| compound | symmetry | case | method | remark | result |
|---|---|---|---|---|---|
| WCrFeAl | F-43m | (110) surface, 6.2 Å film | HSE06 | doubtful | work function Φ 4.74 eV |
| RhRu4Ti5 | #123 | (110) surface, 6.5 Å thick | HSE06 | - | work function Φ 4.59 eV |
| MnNi3Zn2 | #164 | (10-10) surface, 3.5 Å thick | HSE06 | - | theoretical bandgap 0.00 eV |
| Bi2Br7Rb | #2 | (110) surface, 12.7 Å thick | GGA-PBEsol | - | electron affinity 3.37 eV |
| Co3W | #139 | (100) surface, 3.6 Å thick | r²SCAN | doubtful | work function Φ 4.48 eV |
| BeCuGaSe3 | Cm | (010) surface, 7.7 Å film | GGA-PBEsol | - | electron affinity 3.99 eV |
| DyRh2Si2 | #139 | Zr on the Dy site (ZrDy), 1/5 substitution | GGA-PBEsol | - | unit cell dimension a 3.995 Å; c-axis length 9.889 Å; average distance from the dopant site to its 16 nearest neighbors 3.110 Å; ΔV_atom/V_atom -1.429 % |
| Al2Rh2Sr | #129 | (100) surface, 8.6 Å thick | LDA | - | average DOS within approximately ±0.2 eV of the Fermi level 0.509 states/eV per atom |